Calculated properties

RbMn2AlO6 [P2/m] was studied in HSE, where its computed minimum direct band gap equals 3.78 eV. LiPt2Zn [Fm-3m] was studied in r²SCAN, where its magnetic moment per atom equals 0.00 μ_B/atom.